First-principles data

With SCAN+rVV10, we obtain for ScMnAsO (P4/nmm) (AFM ↑↑↓↓) a maximum atom-resolved spin moment of 2.937 μB. With MS-PBEl, we obtain for Hf$_{3}$Ge$_{2}$ (P4/mbm) (under 10 GPa pressure) a mean density of states in a window of roughly ±0.2 eV centred on E$_{F}$ of 0.659 states/eV per atom. With MACE-MPA-0 (machine-learned potential), we obtain for NbRu$_{2}$Zn (Fm-3m) a bulk modulus K of 231 GPa. With r²SCAN, we obtain for TaVSi$_{2}$As$_{2}$ (P4mm) a mean density of states in a window of roughly ±0.2 eV centred on E$_{F}$ of 0.226 states/eV per atom. Calculations on Cd$_{4}$Zn$_{2}$S$_{3}$Te$_{3}$ (P3m1) with AM05 (remark: doubtful: it includes the strain energy of another functional's geometry) yield an enthalpy of formation of -0.42 eV/atom. Calculations on Sc2SbBi (R-3m) with rSCAN (remark: doubtful: it includes the strain energy of another functional's geometry) yield an enthalpy of formation of -0.97 eV/atom. Calculations on cubic Cs2InBiI6 (No. 225) (under biaxial strain of +3% in the (111) plane) with TPSSh yield a calculated bandgap energy of 1.20 eV. Calculations on RbCuAg$_{2}$Se$_{2}$ (C2/m) with PET-OMat-S (machine-learned potential) yield an enthalpy of formation of -0.46 eV/atom.